DFT results

Ba$_2$SnSb$_2$ in Cmc2$_1$ by r2SCAN+rVV10 → electron mass (along a) 0.14 m_e, electron mass (along c) 0.63 m_e, electron mass (along b) 1.6 m_e
Sr$_{11}$InSb$_9$ in Iba2 by r2SCAN+rVV10 → electron mass (along b) 0.96 m_e, electron mass (along c) 1.7 m_e, electron mass (along a) 5.0 m_e
Hg$_2$PdNpO$_6$ in C2/m by r2SCAN meta-GGA → electron mass (along c) 1.2 m_e, electron mass (along b) 1.2 m_e
Zn3Te2Se in Cc by r2SCAN+rVV10 → electron mass (along b) 0.13 m_e, electron mass (across that direction) 0.12 m_e
RbBaBiO$_4$ in I4mm by r2SCAN meta-GGA → electron mass (in the ab plane) 0.67 m_e, electron mass (along c) 0.96 m_e
double perovskite Sr$_2$ErMoO$_6$ by r2SCAN+U → electron mass (along b) 0.68 m_e, electron mass (along a) 0.75 m_e, electron mass (normal to the ab plane) 12 m_e
KAgAuBr$_6$ in P1 by r2SCAN+rVV10 → electron mass (at 20° from the normal to the ac plane) 3.7 m_e, electron mass (at 12° from [10−1]) 6.2 m_e, electron mass (at 14° from [1−11]) 27 m_e
Yb$_2$Zn(SO$_4$)$_2$(TeO$_3$)$_2$ in P$\bar{1}$ by r2SCAN meta-GGA → electron mass (at 12° from a) 25 m_e, electron mass (at 12° from b) 35 m_e
TlAl(CO$_3$)$_2$ in R$\bar{3}$ by r2SCAN meta-GGA → electron mass (in the ab plane) 0.69 m_e, electron mass (along c) 9.2 m_e
C$_8$H$_4$CaO$_4$ in P2$_1$/c by r2SCAN+rVV10 → electron mass (at 5° from the normal to the bc plane) 4.1 m_e, electron mass (along b) 12 m_e, electron mass (at 5° from c) 24 m_e
AgMg$_3$(CO$_3$)$_4$ in C2 by r2SCAN meta-GGA → electron mass (at 3° from a) 3.3 m_e, electron mass (at 3° from the normal to the ab plane) 34 m_e, electron mass (along b) 34 m_e
Mg2SiSe4 in I-42m by r2SCAN+rVV10 → electron mass (in the ab plane) 1.2 m_e, electron mass (along c) 0.62 m_e
NaSm$_3$GeS$_7$ in P6$_3$ by r2SCAN meta-GGA → electron mass (in the ab plane) 1.2 m_e, electron mass (along c) 0.64 m_e
Na$_4$LiBiO$_5$ in C2/m by r2SCAN meta-GGA → electron mass (at 8° from c) 0.35 m_e, electron mass (along b) 0.49 m_e, electron mass (at 8° from the normal to the bc plane) 0.57 m_e
CaB$_2$S$_4$ in Cccm by r2SCAN meta-GGA → electron mass (along c) 0.53 m_e, electron mass (along b) 0.60 m_e, electron mass (along a) 0.69 m_e
RbCdAsO$_4$ in P2$_1$/m by r2SCAN meta-GGA → electron mass (at 3° from a) 0.37 m_e, electron mass (along b) 0.40 m_e, electron mass (at 3° from the normal to the ab plane) 0.60 m_e